Computed values

When neutral Ir on the Zr site in PdIr2Zr [No. 123] (32-atom supercell, referenced to the pure elements) is calculated with PBEsol, the E_form is 4.38 eV.